Simulation summary

compound, case, theory, remark, mean cation Bader charge q_Bader in cation plane 13 [e], mean cation Bader charge q_Bader in cation plane 14 [e], mean cation Bader charge q_Bader in cation plane 15 [e], mean cation Bader charge q_Bader in cation plane 16 [e], mean cation Bader charge q_Bader in cation plane 17 [e]
metal-ferroelectric-metal stack of (001)-oriented P4mm BaTiO3 and Pt(001) electrodes at zero bias, "17 cation planes thick, ending in TiO2, fcc Pt strained to fit the film, abrupt single-domain model, with Sn in place of all the outermost cations at its top interface, polarized toward the top interface, planes counted from the interface that the polarization points away from", r2SCAN+rVV10, not checked against measurements, 2.28, 1.57, 2.27, 1.58, 2.26